DFT results

* GdFeO3-type YTiO₃: r2SCAN+U formation enthalpy -3.6 eV atom⁻¹
* Sr₂LaTe₃ (space group I4/mmm, no. 139): r²SCAN computed E_gap 0.0 eV
* Na₁₇BaMg₁₈RhBi₁₇ (space group Cm, no. 8): r2SCAN+rVV10 G 15 GPa, elastic modulus (E) 38 GPa
* Ga₄As₂O₉ (space group Pmc2₁, no. 26): r²SCAN cell volume per atom 12 Å3/atom
* ordered Mg₀.₅Zn₀.₅P₂ (space group P2₁/c, no. 14): r²SCAN formation enthalpy -0.4 eV atom⁻¹
* (102)-oriented ZnBeTe₂ surface (space group I4̄2d, no. 122), slab: large: the study of adsorption in HSE06+D4 (starting from r2SCAN's structures) ΔE_ads(CO) at the HSE06-D4 level -0.88 eV
* Sr₈CrNb₁₅O₄₈ (space group P1, no. 1): r²SCAN (remark: the magnetic order is undecided) net spin moment 0.0 μB/atom
* LaBiIn2S6 (space group Pmn21): r2SCAN+rVV10 bulk modulus B 33 GPa
* CuSe2O7 (space group C2/c), (011) surface: r2SCAN+U+rVV10 surface energy σ 0.4 J/m^2
* (101̄2)-oriented NaYPt₆Au₂B₂ surface (space group P6/mmm, no. 191): r²SCAN surface energy σ 1.4 J/m^2
* double perovskite Ba₂CoWO₆: r2SCAN+U overpotential for the oxygen evolution reaction (OER) 0.52 V, reaction free energy of the OH* → O* step 1.66 eV, OH adsorption free energy 0.12 eV, absolute difference between 1.6 eV and the free energy change of the OH-to-O step 0.06 eV
* (0001)-oriented Ca₃Ni₃Au₂ surface (space group R3̄m, no. 166), spin polarisation off: r²SCAN work function φ 3.1 eV
* GdAl₂₂Si₆BO₄₈ (space group Pm, no. 6): r²SCAN formation enthalpy -3.2 eV atom⁻¹
* KNa(HNO₃)₄(NO₃)₂ (space group P1, no. 1): r2SCAN+rVV10 cell volume per atom 11 Å3/atom
* TlAsO₂ (space group Pbcm, no. 57): the study of doping limits (r2SCAN+rVV10, against HSE06's band edges) depth of the n-type pinning level below the bottom of the conduction band 1.09 eV
* B₅C₆N₅ (space group Cm, no. 8): HSE06 with spin-orbit coupling computed E_gap 1.3 eV
* ScTaC₂ (space group R3̄m, no. 166), neutral C vacancy: r²SCAN change in total supercell magnetisation on introducing a vacancy 0.00 μ_B
* LiCuAl2Ge4N8 (space group P1), (210) surface: r²SCAN (remark: may be polar) surface energy σ 2.0 J/m^2
* Cm₃TaO₇ (space group Pnma, no. 62): r²SCAN cell volume per atom 14 Å3/atom
* Ni3Cd2Ga2 (space group I4/mmm), (001) surface, no spin: r²SCAN surface energy σ 0.8 J/m^2
* Ca₇Pt₃ (space group P6₃mc, no. 186), element: Pt: r²SCAN γ (most stable face and termination) 0.57 J/m^2, work function ϕ of the energetically favoured termination of the easiest-to-form crystal face 2.83 eV, proportion of platinum on the lowest-energy crystal face as viewed from above 18 %
* Hf4SbN4Te (space group P2/m), (001) surface: r²SCAN work function φ 4.6 eV
* Ca₂MgScAlSiS₈ (space group P2₁/m, no. 11): r²SCAN mass density 2.39 g/cm³, decomposition energy (negative if stable) -8 meV atom⁻¹, cohesive energy per atom 4.75 eV atom⁻¹
* TiTa(PO₄)₃ (space group R3̄, no. 148), Ag at an interstitial site: r²SCAN V(host + one Ag atom) − V(host) 7.5 Å^3, total magnetic moment of the cell with one extra Ag atom relative to the pristine cell 1 μ_B
* ordered Hf₂.₅Zr₀.₅S₄ (space group Pm, no. 6): r²SCAN mass density 7.69 g/cm³, decomposition energy (negative if stable) 18 meV atom⁻¹, cohesive energy per atom 6.12 eV atom⁻¹, density of states at the Fermi level 0.10 per eV per atom
* SrZnO2 (space group P-4m2): r²SCAN G 40 GPa, elastic modulus (E) 106 GPa
* VMo₃C₃ (space group Pm3̄m, no. 221): r²SCAN G 206 GPa, elastic modulus (E) 510 GPa
* SrThNi₄Ge₂As₂ (space group P4/mmm, no. 123): r²SCAN bulk modulus B 78 GPa
* BaFeNiCuGe2 (space group P-6m2): r²SCAN maximum local magnetic moment 3.08 μ_B, Js 0.00 T, absolute value of the spin polarization at EF 0.00 %, lowest energy among non-FM spin configurations, referenced to FM -41 meV per magnetic atom
* TiWB₃ (space group Cmcm, no. 63): r²SCAN mass density 9.51 g/cm³, decomposition energy (negative if stable) 2 meV atom⁻¹, cohesive energy per atom 7.05 eV atom⁻¹, density of states at the Fermi level 0.25 per eV per atom
* Y₃Ni₂Si₂I (space group P6₃/mmc, no. 194): r²SCAN formation enthalpy -1.0 eV atom⁻¹
* SbO₂(OH)·H₂O (space group Pc, no. 7): r2SCAN+rVV10 formation enthalpy -1.3 eV atom⁻¹